Q: What does r²SCAN give for Hf5Ge3 (P63/mcm)?
A: The 11 component of the elastic stiffness tensor in Voigt notation is 268 GPa, the 12 component of the elastic stiffness tensor in Voigt notation is 112 GPa, the 13 component of the elastic stiffness tensor in Voigt notation is 58.9 GPa, the 33 component of the elastic stiffness tensor in Voigt notation is 276 GPa and the 44 component of the elastic stiffness tensor in Voigt notation is 72.1 GPa.

Q: What does r²SCAN give for Mg3Ta2Al18 (Fd-3m)?
A: The 11 component of the elastic stiffness tensor in Voigt notation is 164 GPa, the 12 component of the elastic stiffness tensor in Voigt notation is 58.6 GPa and the 44 component of the elastic stiffness tensor in Voigt notation is 70.1 GPa.